Calculated properties

When a regular Si atom (as a self-trapping site) near the interface of SiO2 on the polar faces of 4H-SiC (5.3 Å into amorphous SiO2 from interface 2 (C face, (000-1), of 4H-SiC), site bonded to 4 O) is calculated with DFT (r2SCAN) (remark: one site in one model; shallow levels aren't counted), the thermodynamically stable charge state over the entire 4H-SiC band gap is 0.00 e.